With RS-DDH, we obtain for LaYO3 (lanthanum yttrium oxide) [P-6m2] ((0001) plane strained biaxially by -0.8%) a calculated smallest direct gap of 4.428 eV. With r²SCAN, we obtain for Ca4SbSe2Cl [I4/mmm] (on the lattice of Ca4AsSe2Cl) an elastic constant C33 of 99.19 GPa, an elastic constant C44 of 23.30 GPa, a Poisson's ratio (Hill average) of 0.248, a longitudinal speed of sound in a polycrystal of 5.112 km/s, a transverse speed of sound in a polycrystal of 2.959 km/s and an elastic Debye temperature of 329.4 K. With r²SCAN, we obtain for Nb2PtCo3 [R-3m] a density of 11.48 g/cm³, a mean distance to the nearest neighbour of 2.533 Å, a lattice constant a of 4.773 Å, a lattice constant c of 12.26 Å and a mean distance from the Pt site to its 6 nearest neighbours of 2.465 Å. With LDA, we obtain for V2CO [P6_3/mmc] a density of states within about 0.2 eV of the Fermi level of 0.647 states/eV per atom. Calculations on 21R-SiC [R3m] (+6.75% shear strain between [1-100] and [11-20]) with r²SCAN yield an electron effective mass of 0.41 m_e. Measurements on unstrained SiC (α, P63mc) find an electron mass of 0.6 m_e (averaged effective mass). With HSE06, we obtain for HfV3O6 [R-3] a lattice constant a of 7.737 Å, a lattice constant c of 13.59 Å, a density of 6.042 g/cm³, a mean distance to the nearest neighbour of 1.900 Å, a shortest distance from V to its first shell of neighbours of 1.868 Å and a longest distance from V to its first shell of neighbours of 2.242 Å. Calculations on ReNbS4 [R3m] with r2SCAN+D3(BJ) yield a density of states within about 0.2 eV of the Fermi level of 0.632 states/eV per atom. Calculations on SrIrPd [Imma] with AM05 (remark: doubtful: it includes the strain energy of another functional's geometry) yield a formation energy of -0.33 eV/atom. Calculations on K2CuC2O6 [Fdd2] (at 9 GPa) with PBEsol+DMFT yield a largest lasting moment of a d shell in the paramagnet of 0.817 μB and a largest instantaneous moment of a d shell of 0.920 μB. Calculations on Zr2FePd [P4/mmm] (spins parallel) with HSE06 (remark: doubtful) yield a magnetic moment of 0.24 μB/atom. With WC, we obtain for RuNi2Pt2Pd [P4/mmm] ((001) plane strained biaxially by -1%) a density of states within about 0.2 eV of the Fermi level of 1.516 states/eV per atom, a spin polarisation near the Fermi level of -35.57 % and a largest spin moment on one atom of 0.541 μB. Calculations on Mn5CoZn4 [P4/mmm] with PBEsol yield a density of states within about 0.2 eV of the Fermi level of 0.447 states/eV per atom, a spin polarisation near the Fermi level of -27.60 %, a shear modulus (Hill average) of 69.41 GPa, a Young's modulus (Hill average) of 180.0 GPa, an elastic constant C11 of 196.2 GPa and an elastic constant C12 of 124.5 GPa. With r2SCAN+rVV10, we obtain for Mn3Ga2Si [Cmmm] (same cell size and shape as Mn3Al2Si) a density of states within about 0.2 eV of the Fermi level of 0.415 states/eV per atom, a spin polarisation near the Fermi level of -22.37 % and a largest spin moment on one atom of 2.729 μB. Calculations on wadsleyite (magnesium orthosilicate) [Imma] (at p = 20 GPa) with HSE06 yield an onset of strong absorption (10 per μm) of 8.949 eV, a reflectance at 589 nm of 5.694 %, a refractive index at 589 nm of 1.627, an extinction coefficient at 589 nm of 0.000, a refractive index at 193 nm of 1.744 and an extinction coefficient at 193 nm of 0.000. As measured, Mg2SiO4 (beta, Imma) at ambient pressure has a refractive index of 1.702 (mean index of birefringent phase). With PBEsol, we obtain for Hf5Mn4Cu [P4/mmm] (-1.2% uniaxial strain along [110]) a volume of 15.4 Å³/atom. With PBEsol, we obtain for Pb4ZnS4Se [R3m] (remark: doubtful: the gap is so narrow that the bands may be crossed or inverted) a calculated smallest direct gap of 0.249 eV.